compound	method	remark	result
interface of InxAl1−xSb (x = 0.8125) with In0.6875Al0.3125As0.8125Sb0.1875 on InP0.4375Sb0.5625(001)	HSE06 + SOC	-	conduction band lineup (second layer measured from the first layer) -0.561 eV; valence band lineup (first layer measured from the second layer) 0.470 eV; computed bandgap of the first layer 0.488 eV; computed bandgap of the second layer 0.396 eV
interface of SrSnO3 with BaxSr1−xHfO3 (x = 0.5) on SrSnO3(001)	a dielectric-dependent hybrid + SOC	this method failed a lab check: barrier for electrons	conduction band lineup (second layer measured from the first layer) 1.947 eV
interface of In0.125Al0.5625Ga0.3125As with AlxGa1−xAs (x = 0.0625) on GaAs(001)	HSE06 + SOC	-	conduction band lineup (second layer measured from the first layer) -0.267 eV; valence band lineup (first layer measured from the second layer) -0.224 eV; computed bandgap of the first layer 1.864 eV; computed bandgap of the second layer 1.373 eV
interface of β-AlGaO3 with β-(AlxGa1−x)2O3 (x = 0.625) on β-AlGaO3(−201)	a dielectric-dependent hybrid + SOC	-	conduction band lineup (second layer measured from the first layer) 0.213 eV; computed bandgap of the first layer 6.335 eV; computed bandgap of the second layer 6.646 eV
In0.125Ga0.875As/GaP0.5625Sb0.4375 on GaAs(001)	HSE06 + SOC	-	conduction band lineup (second layer measured from the first layer) 0.505 eV; valence band lineup (first layer measured from the second layer) -0.250 eV; computed bandgap of the first layer 1.089 eV; computed bandgap of the second layer 1.343 eV
interface of LaxY1−xScO3 (x = 0.5) with LaGaO3 on La0.5Y0.5ScO3(001)	a dielectric-dependent hybrid + SOC	this method failed a lab check: barrier for electrons	conduction band lineup (second layer measured from the first layer) -0.847 eV
Al0.5Ga0.5Sb/Al0.1875Ga0.8125Sb on GaSb(001)	HSE06 + SOC	-	conduction band lineup (second layer measured from the first layer) -0.246 eV; valence band lineup (first layer measured from the second layer) -0.138 eV; computed bandgap of the first layer 1.184 eV; computed bandgap of the second layer 0.800 eV
Hg0.6875Cd0.3125Se/Hg0.25Cd0.75Se on CdS0.25Se0.75(001)	HSE06 + SOC	-	conduction band lineup (second layer measured from the first layer) 0.498 eV; valence band lineup (first layer measured from the second layer) 0.236 eV; computed bandgap of the first layer 0.166 eV; computed bandgap of the second layer 0.901 eV
interface of SrZrO3 with BiYO3 on SrZrO3(001)	a dielectric-dependent hybrid + SOC	this method failed a lab check: barrier for electrons	conduction band lineup (second layer measured from the first layer) -0.873 eV
interface of InxAl1−xN (x = 0.25) with In0.0625Al0.375Ga0.5625N on GaN(0001)	HSE06 + SOC	-	conduction band lineup (second layer measured from the first layer) 0.123 eV; computed bandgap of the first layer 3.569 eV; computed bandgap of the second layer 3.664 eV
interface of GaAs1−xSbx (x = 0.375) with GaP1−xSbx (x = 0.75) on InP(001)	HSE06 + SOC	-	conduction band lineup (second layer measured from the first layer) 0.386 eV; valence band lineup (first layer measured from the second layer) -0.165 eV; computed bandgap of the first layer 0.637 eV; computed bandgap of the second layer 0.858 eV
InP/InAs0.1875P0.8125 on InP(001)	HSE06 + SOC	-	conduction band lineup (second layer measured from the first layer) -0.083 eV; valence band lineup (first layer measured from the second layer) -0.135 eV; computed bandgap of the first layer 1.384 eV; computed bandgap of the second layer 1.166 eV
interface of In0.75Ga0.25As0.875Sb0.125 with Al0.125Ga0.875As0.1875Sb0.8125 on InP(001)	HSE06 + SOC	-	conduction band lineup (second layer measured from the first layer) 0.893 eV; valence band lineup (first layer measured from the second layer) -0.361 eV; computed bandgap of the first layer 0.271 eV; computed bandgap of the second layer 0.803 eV
CdSe/Hg0.3125Zn0.6875Te on GaSb(001)	HSE06 + SOC	-	conduction band lineup (second layer measured from the first layer) 0.688 eV; valence band lineup (first layer measured from the second layer) -0.961 eV; computed bandgap of the first layer 1.388 eV; computed bandgap of the second layer 1.115 eV
Al0.0625Ga0.9375N/In0.3125Ga0.6875N on ZnO(0001)	HSE06 + SOC	-	conduction band lineup (second layer measured from the first layer) -0.811 eV; computed bandgap of the first layer 3.141 eV; computed bandgap of the second layer 1.977 eV
interface of InP with In0.8125Al0.1875As0.875P0.125 on InP(001)	HSE06 + SOC	-	conduction band lineup (second layer measured from the first layer) -0.153 eV; valence band lineup (first layer measured from the second layer) -0.366 eV; computed bandgap of the first layer 1.384 eV; computed bandgap of the second layer 0.865 eV
GaSb/Al0.5Ga0.5Sb on GaSb(001)	HSE06 + SOC	-	conduction band lineup (second layer measured from the first layer) 0.371 eV; valence band lineup (first layer measured from the second layer) 0.224 eV; computed bandgap of the first layer 0.589 eV; computed bandgap of the second layer 1.184 eV
interface of Ba0.5Sr0.5Hf0.25Ge0.75O3 with LaxBi1−xScO3 (x = 0.5) on La0.5Bi0.5ScO3(001)	a dielectric-dependent hybrid + SOC	this method failed a lab check: barrier for electrons	conduction band lineup (second layer measured from the first layer) 1.143 eV
PbZr0.5Ti0.5O3/Ba0.5Sr0.5Zr0.75Hf0.25O3 on Ba0.5Sr0.5Zr0.75Hf0.25O3(001)	a dielectric-dependent hybrid + SOC	this method failed a lab check: barrier for electrons	conduction band lineup (second layer measured from the first layer) 1.251 eV
interface of AlxGa1−xN (x = 0.3125) with AlxGa1−xN (x = 0.875) on GaN(0001)	HSE06 + SOC	-	conduction band lineup (second layer measured from the first layer) 0.764 eV; computed bandgap of the first layer 3.795 eV; computed bandgap of the second layer 4.799 eV
interface of AlxGa1−xAs (x = 0.3125) with GaAs on GaAs(110)	HSE06 + SOC	-	conduction band lineup (second layer measured from the first layer) -0.236 eV; valence band lineup (first layer measured from the second layer) -0.179 eV; computed bandgap of the first layer 1.719 eV; computed bandgap of the second layer 1.304 eV
ZnS0.0625Te0.9375/MgS0.5Te0.5 on ZnTe(001)	HSE06 + SOC	-	conduction band lineup (second layer measured from the first layer) 0.139 eV; valence band lineup (first layer measured from the second layer) 0.924 eV; computed bandgap of the first layer 1.888 eV; computed bandgap of the second layer 2.951 eV
interface of ZnxCd1−xS (x = 0.625) with MgS on GaAs(110)	HSE06 + SOC	-	conduction band lineup (second layer measured from the first layer) 0.978 eV; valence band lineup (first layer measured from the second layer) 0.993 eV; computed bandgap of the first layer 2.562 eV; computed bandgap of the second layer 4.532 eV
interface of NaxAg1−xTaO3 (x = 0.5) with Ba0.5Pb0.5Hf0.25Ti0.75O3 on Ba0.5Pb0.5Hf0.25Ti0.75O3(001)	a dielectric-dependent hybrid + SOC	this method failed a lab check: barrier for electrons	conduction band lineup (second layer measured from the first layer) -0.478 eV